DFT results

- Ge$_{2}$Ga$_{2}$S$_{5}$ (P$\bar{3}$m1): optB88-vdW density of states within about 0.2 eV of the Fermi level 0.078 states/eV per atom
- AuScSTe (R3m): LDA (remark: doubtful) density of states within about 0.2 eV of the Fermi level 0.059 states/eV per atom
- MgTaO$_{3}$ (Pm$\bar{3}$m): WC density of states within about 0.2 eV of the Fermi level 0.304 states/eV per atom
- rutile-type iridium(IV) oxide: PBEsol density of states within about 0.2 eV of the Fermi level 0.467 states/eV per atom